compound	space group	case	method	remark	mh* (harmonic average over directions) [m_e]
Cd6S2Se3Te	Pm	+0.8% uniaxial strain along [001]	DFT (PBEsol)	doubtful: the gap is so narrow that the bands may be inverted	0.158
HgPb4S5	R-3m	-	DFT (PBEsol)	-	0.341
AgCdPS4	I-4, #82	in the NaCdPS4 lattice	r2SCAN meta-GGA	doubtful	1.108
Ga3Al5PAs7	Pm, #6	-	HLE17	-	0.235